Formula, Space group, Method, Result
Rh2HfLa, Cmcm, r2SCAN meta-GGA, unsigned quadrupole coupling constant (QCC) of Hf 883 MHz; max. NQR freq. (Hf) 172 MHz
hexagonal zirconium monophosphide, -, r2SCAN meta-GGA, width of the hyperbolic frequency range 0.00 eV; mean imaginary dielectric constant ε₂ due to interband transitions at wavelengths of 800 to 2500 nm 34
AgYS2, P3m1, r2SCAN shifted to the HSE06 gap, static refractive index n(0) 2.45; electronic dielectric constant 6.00; refractive index at a wavelength of 589 nm 2.61; zero-frequency electronic birefringence Δn(0) 0.016; birefringence at a wavelength of 589 nm 0.025; Abbe number 12
Zn4PtPdTi2, P-4m2, r2SCAN meta-GGA, elastic modulus c11 237 GPa; elastic modulus c12 68.6 GPa; elastic modulus c13 148 GPa; elastic modulus c33 158 GPa; elastic modulus c44 86.3 GPa; elastic modulus c66 8.3 GPa
Cu4Pd3Ti2, C2/m, r2SCAN meta-GGA, mean Bader basin volume V_Bader of Ti 9.5 Å³; mean Bader basin volume V_Bader of Pd 17.1 Å³; mean Bader basin volume V_Bader of Cu 12.8 Å³
Pt14CoW, P4/mmm, r2SCAN meta-GGA, volume 15.1 A^3/atom
Cr2Sr3O8, P1, HSE06 hybrid DFT, "calculated smallest direct band-gap energy Eg,dir 2.34 eV"
NpY3Tl4Te8, R-3m, r2SCAN+rVV10, shortest Y–Te distance 3.09 Å; shortest Np–Te distance 3.14 Å; shortest Tl–Te distance 3.40 Å
Ag2SrF4, Cmmm, r2SCAN meta-GGA, electron effective mass m* 0.46 m_e
WFeZn2O6, P2_1/c, r2SCAN+U, "calculated smallest direct band-gap energy Eg,dir 1.76 eV; calculated SOC-corrected band gap 1.67 eV"
C24H38Br2NiO2P2, P-1, r2SCAN+rVV10, elastic modulus c45 -0.9 GPa; elastic modulus c46 -0.3 GPa; elastic modulus c56 1.1 GPa
MnSn3Se4, Cmmm, r2SCAN+rVV10, normalized first moment of the occupied Se 4p projected density of states about EF -3.97 eV